With vdW-DF-cx, we obtain for a neutral In vacancy defect (Vac_In) (site 1 of 3) in trigonal In₃GaSe₃S (P3m1) (32-atom simulation cell) (remark: doubtful: the moment doesn't fit the electron count, so bands are partly filled on this k-mesh) a net spin moment of the cell of 0.554 μB and a largest spin moment on one atom of 0.053 μB.
Calculations on a Nb dopant on a Ti site (Nb_Ti) (site 2 of 2) in orthorhombic lanthanum dititanate (Cmc2₁) (on 1 of 8 sublattice sites) with AM05 (remark: doubtful) yield a net spin moment of the cell of 0.435 μB and a largest spin moment on one atom of 0.083 μB.